Computed values

Lu3Au3Sb4 (space group I-43d) | r2SCAN | Fröhlich coupling constant for holes 0.33 | large hole polaron binding energy 4.0 meV | m_pol* (large hole polaron) 0.644 m_0 | electronic dielectric constant used for the polaron calculation 23.79 | total (electronic + ionic) dielectric constant used for polaron modeling 33.5 | ⟨ħω_LO⟩ 12 meV